First-principles data

monoclinic HfO2(001) on amorphous SiO2, Hf atom (bonded to 6 O at 2.10 to 2.60 Å and 1 Hf at 3.56 Å; 1.8 Å from the defect's centre; 6.4 Å into the monoclinic HfO2 from the other interface) at an O vacancy (charge -2; 5.9 Å into the monoclinic HfO2 from the interface) in a stack; r2SCAN ΔSCF on HSE06 geometries (remark: atoms' shifts narrowly missed their lab check; one small model of the interface; the frozen core made Hf's shifts 21% too large in test molecules); Hf 4f core-level shift (CLS) referenced to the mean binding energy within the m-HfO2 in the absence of the defect -1.94 eV